Computed values

crystal; space group; case; method; remark; surface energy per unit area [J/m2]
tetragonal NbTiO₄ (100); I4̄m2; thickness t = 7.8 Å; PET-OMat-S (machine-learned potential); -; 0.6
delta-hafnium nitride (110); -; thickness t = 6.4 Å; MACE-MPA-0 (machine-learned potential); -; 2.4
trigonal Pt₂Ni (0001); P3̄m1; thickness t = 6.5 Å; SevenNet-l3i5 (machine-learned potential); -; 1.1
β-molybdenum disilicide (112̄0); -; thickness t = 8.4 Å; DFT-LDA; doubtful: it includes the strain energy of another functional's geometry; 2.5
tetragonal Si₃CGe₂ (100); I4̄m2; thickness t = 5.4 Å; DFT (PBEsol); -; 1.1
monoclinic InGaAlN₃ (001); P2₁; thickness t = 14.6 Å; PET-OMat-S (machine-learned potential); -; 1.8
rhombohedral ordered In₀.₄Ga₀.₄Al₀.₂Sb (112̄0); R3m; thickness t = 4.5 Å; revTPSS; doubtful: it includes the strain energy of another functional's geometry; 0.4
orthorhombic ordered WSi₁.₅Ge₀.₅ (010); Amm2; thickness t = 4.6 Å; SevenNet-0 (machine-learned potential); -; 1.1
hexagonal Hf₃Sb₂S₃ (101̄0); P6̄2m; thickness t = 18.7 Å; DFT (PBEsol); -; 1.3
Ga3NAs2; Imm2; (100) surface, 7.5 Å film; MACE-MPA-0 (machine-learned potential); -; 0.4
rhombohedral scandium aluminate (112̄0); R3c; thickness t = 10.2 Å; DFT-LDA; doubtful: it includes the strain energy of another functional's geometry; 2.0
orthorhombic ordered Hf₀.₅Ti₀.₅Ge (010); Amm2; thickness t = 3.8 Å; DFT-LDA; doubtful: it includes the strain energy of another functional's geometry; 2.2
hexagonal Li3P; P63/mmc; (11-20) surface, 10.6 Å film; PBE+D3; doubtful: it includes the strain energy of another functional's geometry; 1.0
trigonal PtNiAl₃ (112̄0); P3m1; thickness t = 8.3 Å; DFT (PBE); -; 1.5
hexagonal ScCrC₂ (112̄0); P6₃/mmc; thickness t = 4.9 Å; MACE-MPA-0 (machine-learned potential); -; 2.3
rhombohedral Cu₄Al (101̄1); R3̄m; thickness t = 4.5 Å; DFT (PBEsol); -; 1.5